Computed values

Compound & Symmetry & Functional & Mean distance from Cs to its 15 nearest neighbours [Å] & Mean distance from Rb to its 15 nearest neighbours [Å] \\
\hline
Ag2AsCs2PRb2 & Pm & hybrid DFT (HSE06) & 3.947 & 3.939 \\